Simulation summary

MgZnCuInS4 (space group I-4), +6.75% shear strain between [001] and [110]; r2SCAN+D4 (remark: doubtful); mean electronic relative permittivity: 6.012; long-wavelength refractive index (mean over directions): 2.452